{"formula": "methylated amorphous SiO2 (a model of SiOCH), with 2.8 Si-CH3 and 1.4 OH per nm²", "case": "reaction O-H* + Si2Cl6 → O-Si(SiCl3)Cl2* + HCl at a full inhibitor layer of (dimethylamino)trimethylsilane (bound by SiMe3(NMe2) + H* → SiC3H9* + C2H7N; 0.7 per nm²), 1.45 nm² cell", "xc": "optB88-vdW//r2SCAN+rVV10", "remark": "not checked against measurements; one patch of a glass that a learned potential made; the slab may have a lower form", "transition-state energy (relative to the separated reactants) [eV]": 0.70, "activation barrier (from the adsorbed state) [eV]": 1.42, "shift of the transition-state energy by the inhibitor (inhibited less uninhibited surface, each at its best site) [eV]": 0.55, "reaction energy (from the separated reactants to the adsorbed products) [eV]": -0.58, "reaction energy (from the separated reactants to the separated products) [eV]": -0.20}
{"formula": "2H-MoSe2 (P63/mmc) with Nb on 4.17% of the Mo sites (6.7×10²⁰ cm⁻³)", "case": "bulk layered crystal, periodic array of neutral dopants, at the undoped r2SCAN+rVV10 lattice, no spin-orbit coupling", "xc": "TASK on r2SCAN+rVV10 geometries", "remark": "not checked against measurements; the sampled k-points may miss some valleys", "Fermi level below the valence band edge (undoped host with as many holes in jellium) [eV]": 0.304}
{"formula": "Hf0.5Zr0.5O2:Mg (Pca2₁, 3.12% cation-site substitution, 1.56% of O sites vacant for charge balance)", "case": "(001) thin film under -3% biaxial strain, one quasirandom Zr16Hf15MgO63 supercell", "xc": "r2SCAN+rVV10", "volume per cation site [Å³]": 32.17, "mean polar displacement of the anions from their fluorite sites [Å]": 0.294, "mean in-plane stress (positive if tensile) [GPa]": -15.1}
{"formula": "C in place of one Sc atom 4.9 Å below the Al/Sc-terminated Al3Sc(111) surface", "case": "C relaxes off the site", "xc": "rev-vdW-DF2", "remark": "this method missed its lab check on pure metals", "substitution energy (C taken from gaseous CH4 minus 2 H2, Sc returned to solid Sc) [eV]": 4.51}
{"formula": "V_O–N complex near the a-HfO2/a-In2O3 interface", "case": "in the amorphous In2O3, 2.4 Å away from interface 1", "xc": "DFT-HSE06", "remark": "one site in one model; one charge is only metastable; the glass itself may hold the carrier; includes a wider rearrangement of the stack; this method missed its lab check", "transition level above valence band of amorphous In2O3 (+4/+3) [eV]": 2.29, "transition level above valence band of amorphous In2O3 (+2/+1) [eV]": 2.12, "transition level above valence band of amorphous In2O3 (+2/-1) [eV]": 2.10, "transition level above valence band of amorphous In2O3 (+1/0) [eV]": 2.29}
{"formula": "diamond cubic Si", "sg": "Fd-3m", "case": "B on Si's site next to interstitial Mn, charge 0, spin 2, about Cs symmetry, nucleus: Si with 1 B at 2.08 Å and 3 Si at 2.39 Å, 4.32 Å from the atom with the most spin", "xc": "DD-PBE0 on HSE06 geometries", "remark": "the isotropic part lacks core polarization", "isotropic ²⁹Si hyperfine coupling a [MHz]": -10.5, "axial ²⁹Si hyperfine coupling b (A∥ = a + 2b) [MHz]": -0.69}
{"formula": "the reaction cyclo[CH(SiI)CHCHCHCH]* → (Cp)* + SiI* on Co/Si-terminated CoSi(100)", "xc": "optB88-vdW//rev-vdW-DF2", "remark": "not checked against measurements", "reaction energy (each species adsorbed separately) [eV]": 0.07}
{"formula": "(-111) face of bare monoclinic ZrO2", "case": "ordered monolayer of the phosphonic acid C4H11O3P (R-PO(OH)2 → RPO3H* + H*, R = butyl, H* on a surface anion), areal density 2.25 nm⁻², 1-molecule supercell", "xc": "BEEF-vdW on rev-vdW-DF2 geometries", "remark": "not checked against measurements; protons moved, so the layer isn't quite the equation's product", "reaction energy per molecule (from the uncoated surface and the gas, negative if favourable) [eV]": -3.07}
{"formula": "O-site F dopant in amorphous InGaZnO (In/Ga/Zn = 3/2/1)", "case": "charge +1, as a fluoride ion, with F bonded to In at 2.18 Å, In at 2.20 Å, Ga at 2.24 Å", "xc": "DFT-r2SCAN", "remark": "a learned potential made the glass", "highest harmonic wavenumber of the defect's atoms, with the host held [cm-1]": 362, "Bader charge of that F [e]": -0.80}
{"formula": "short-circuited RhAl/PbTiO3/RhAl (001) heterostructure with Rh-terminated RhAl and with PbTiO3 in the tetragonal P4mm phase", "case": "16 cation planes thick, ending in TiO2 below and PbO above, CsCl-type RhAl strained to fit the film, abrupt single-domain model, at the top electrode", "xc": "r2SCAN+rVV10", "remark": "this method missed its lab check; the electrode is strained by up to 7.8%; carriers spilled into the film in r2SCAN+rVV10, so barriers and fields reflect a pinned band edge, not the interface; includes any change in the interface's bonding", "change in the electron barrier on polarization switching (pointing away from the electrode minus toward it) [eV]": 0.11, "change in the electron barrier on polarization switching (pointing away from the electrode minus toward it, scaled to a thick film) [eV]": 0.12, "effective screening length [Å]": 0.006}
{"formula": "gaseous ZrEtCl", "case": "name: chloro(ethyl)zirconium", "xc": "r2SCAN-D4//ωB97X-D3(BJ)", "remark": "the singlet is spin-contaminated, so the true gap may differ much; a ground state's spin is unsure", "electronic energy of the singlet relative to the triplet [eV]": 0.18}
{"formula": "h-BN monolayer, free-standing, with a 21.8° tilt grain boundary of 5- and 7-membered rings with like-atom B-B bonds, and one Sc atom", "xc": "r2SCAN+rVV10", "remark": "this method missed its lab check", "binding energy (at its deepest site, against the free atom, positive if bound) [eV]": 1.60, "energy relative to the free atom (at the transition state for passing through) [eV]": 1.70, "energy relative to bulk Sc (at its deepest site) [eV]": 2.60, "energy relative to bulk Sc (at the transition state for passing through) [eV]": 5.90, "energy relative to an adatom on the pristine sheet (at its deepest site) [eV]": -0.95, "energy relative to an adatom on the pristine sheet (at the transition state for passing through) [eV]": 2.35}
{"formula": "the reaction CH2CHCHCH2O* + O* → CH2CHCCH2O* + OH* on Ru(10-11)", "xc": "rev-vdW-DF2", "remark": "this method missed its lab check", "activation barrier from the separately adsorbed reactants [eV]": 1.20}
{"formula": "amorphous Al2O3 bearing 7.2 OH groups per square nanometer", "case": "C atom (bonded to 2 H, N and C) of intact adsorbed BuNH2, adsorption density 0.90 nm⁻²", "xc": "r2SCAN+rVV10", "remark": "one small patch, and a learned potential made the glass; the surface is metastable, as it has a lower form", "shortest bond length C-H [Å]": 1.09, "longest bond length C-H [Å]": 1.10, "bond length C-N [Å]": 1.49, "bond length C-C [Å]": 1.52, "height above the adsorbate-free surface's top heavy atom [Å]": 0.5}
{"formula": "monoclinic HfO2", "sg": "P2_1/c, No. 14", "case": "hafnium-site vacancy (V(Hf)), net magnetization 1 μB (q = +1), 0 μB (q = 0)", "xc": "HISS", "remark": "the same atoms are lower as another defect; the host also self-traps holes; such barriers missed their lab check, and real ones can be far lower", "classical capture barrier from the configuration-coordinate curves (hole capture at charge 0) [eV]": 0.00, "Marcus capture barrier (hole capture at charge 0) [eV]": 0.01}
{"formula": "amorphous oxide of In and Ga in the atomic ratio 3:1", "case": "O atom (bonded to 4 In; 2.92 Å from the defect) (the lower in shift of 2 such) at an O vacancy holding two H (charge +2; as one H on metal and a hydroxyl; the missing O was bonded to 3 In; nearest metals In at 1.8 Å, In at 2.2 Å, In at 2.3 Å, In at 3.7 Å and In at 3.7 Å)", "xc": "DFT-r2SCAN", "remark": "not checked against measurements; a learned potential made the glass; without the cell's charged background, about 0.2 eV higher per unit of positive charge; with the core hole its sign may differ", "initial-state O 1s binding-energy shift (relative to its element's mean in the defect-free film) [eV]": 0.14, "initial-state O 1s binding-energy shift (relative to the same atom without the defect) [eV]": 0.27}
{"formula": "V_O defect in amorphous In-Ga oxide, In/Ga = 1/1", "case": "180-atom model no. 6", "xc": "HSE06 (relaxed in HSE06) + transition-state theory with r2SCAN prefactors", "remark": "a learned potential made the glass; not checked against measurements", "log10 of the defect's diffusivity in cm²/s (charge +2, at 100 °C)": -19.6, "log10 of the defect's diffusivity in cm²/s (charge +2, at 200 °C)": -15.5, "log10 of the defect's diffusivity in cm²/s (charge +2, at 300 °C)": -12.9, "log10 of the defect's diffusivity in cm²/s (charge +2, at 400 °C)": -11.0}
{"formula": "gaseous InH(OEt)⁻", "case": "singlet, anion of: ethoxohydridoindium", "xc": "ωB97X-D3(BJ)", "In-H distance (center to ligand) [Å]": 1.909, "In-O distance [Å]": 2.123, "H-In-O angle [degrees]": 93}
{"formula": "*CHCHC → *CCHC + *H over Rh(111)", "xc": "harmonic transition-state theory on RPBE//rev-vdW-DF2", "log10 of the forward rate constant in s⁻¹ (200 °C)": 5.8, "log10 of the forward rate constant in s⁻¹ (300 °C)": 7.1, "log10 of the forward rate constant in s⁻¹ (400 °C)": 8.0, "log10 of the backward rate constant in s⁻¹ (300 °C, per site at unit coverages)": 8.6}
{"formula": "tetragonal (P42/nmc) ZrO2 co-doped with 6.25 at.% In and 6.25 at.% Nb (cation basis)", "case": "unstressed, disorder represented by a single Zr28In2Nb2O64 quasirandom cell", "xc": "DFT-HSE06", "remark": "not checked against measurements", "calculated band gap (counting any defect levels) [eV]": 4.97}
{"formula": "Sn-doped 4H-SiC (P6₃mc, 1.3×10²¹ cm⁻³, 2.78% of C sites substituted)", "case": "periodically repeated neutral dopants, h site coordinated by 4 Si, r2SCAN lattice constants of the pristine host, site symmetry 3m, no SOC", "xc": "DFT-r2SCAN", "remark": "not checked against measurements; another form is close in energy, and other methods may prefer it", "number of free carriers per dopant in the host's bands": 0.00}
{"formula": "gaseous (2,4-dimethylpentadienyl)(ethylcyclopentadienyl)ruthenium (Ru(EtCp)(dmpd))", "case": "C atom (bonded to H, 2 C and Ru; C-C 1.43 Å, C-Ru 2.18 Å), isolated molecule", "xc": "r2SCAN on r2SCAN+rVV10 geometries", "Bader charge of C (ground state) [e]": -0.19, "Bader charge of C (with the core hole, counting its charge) [e]": -1.21}
{"formula": "Bi_4/ML-WSe2 (ML = monolayer)", "case": "prior to any reaction with the substrate", "xc": "rev-vdW-DF2", "remark": "the same calculation in r2SCAN+rVV10 missed its lab check", "energy of the heaped or upright form less the flat-lying form [eV]": -1.66}
{"formula": "beta-Si3N4", "case": "chromium-for-silicon substitution (Cr(Si)), charge -2, spin 2, about Cs symmetry, nucleus: Cr with 4 N at 1.94 to 2.00 Å, part of the defect and with the most spin", "xc": "DFT-HSE06", "remark": "not checked against measurements; the sign means little, as η is near 1", "quadrupole coupling eQVzz/h of ⁵³Cr [MHz]": 37.5, "field-gradient asymmetry η": 0.95}
{"formula": "low-density amorphous InGaZnO4 (5.24 g/cm³)", "case": "In atom (bonded to 5 O; to 4 O without the defect; 3.27 Å from the defect) at an O vacancy holding one H (charge +1; as H on metal; the missing O was bonded to 1 In, 1 Ga and 1 Zn; nearest metals Ga at 1.5 Å, Zn at 2.4 Å, In at 3.3 Å, Zn at 3.4 Å and Zn at 3.4 Å)", "xc": "DFT-r2SCAN", "remark": "such values missed their lab check, which had only other elements; a learned potential made the glass", "quadrupole coupling C_Q of ¹¹⁵In [MHz]": 261, "field-gradient asymmetry η": 0.53}
{"formula": "monolayer of NbOBr2 isostructural with NbOI2", "case": "under +2% biaxial strain, relaxed from a polar initial structure", "xc": "r2SCAN+rVV10", "remark": "not checked against measurements", "lattice constant along the metal-oxygen chain axis [Å]": 3.947, "lattice constant along the halogen-bridged axis [Å]": 7.139, "thickness between its outer atomic planes [Å]": 4.17, "metal dimerization (long minus short metal-metal distance across the halogen bridges) [Å]": 1.044, "in-plane 2D polarization [pC/m]": 183, "effective charge of a metal atom over its polar displacement [e]": 9.1}
{"formula": "polar Pca2₁ phase of HfO2 with 6.25 cat.% Ce", "case": "epitaxially strained to the (111) plane of the polar phase at -3% biaxial strain, in its own lowest-energy orientation, single Hf30Ce2O64 SQS", "xc": "HSE06 on r2SCAN+rVV10 geometries", "remark": "not checked against measurements", "calculated band gap (counting any defect levels) [eV]": 4.16}
{"formula": "Al(CH3)ClF(ads) → AlClF(ads) + CH3(ads) on Al3Ta(110) with Al termination", "xc": "optB88-vdW//rev-vdW-DF2", "remark": "the same calculation in rev-vdW-DF2 missed its lab check", "activation barrier from the adsorbed reactant [eV]": 0.91, "energy of the transition state relative to the gas-phase reactant [eV]": -1.15}
{"formula": "gaseous BF3(py)", "case": "name: trifluoro(pyridine)boron", "xc": "ωB97X-D3(BJ)", "B-F distance (center to ligand) [Å]": 1.378, "B-N distance [Å]": 1.665, "smallest F-B-F angle [degrees]": 113, "largest F-B-F angle [degrees]": 114, "smallest F-B-N angle [degrees]": 105, "largest F-B-N angle [degrees]": 106}
{"formula": "hexagonal Nb5N6 (niobium nitride)", "sg": "P6_3/mcm, No. 193", "case": "relaxed using the r2SCAN functional", "xc": "HSE06 + Boltzmann transport with a constant mean free path", "remark": "the same calculation in r2SCAN missed its lab check", "apparent carrier density from the size of the mean Hall coefficient at 295 K [×10²² cm⁻³]": 1.94, "Hall mobility at 295 K per nm of mean free path [cm²/(V s)]": 1.73}
{"formula": "an isolated pair of neutral Mg and La atoms", "case": "lowest electronic state found, head-on collision, by centre-of-mass energy", "xc": "scalar-relativistic MP2", "remark": "not checked against measurements", "distance of closest approach (at 3000 eV) [Å]": 0.3627}
{"formula": "O adsorbed on fluorite-type AuAl2(110) (one atom per surface cell)", "case": "153 Å² surface supercell", "xc": "DFT-r2SCAN", "remark": "the bare face reconstructs in this cell", "mean Al-O bond length between added atoms and the substrate [Å]": 1.72}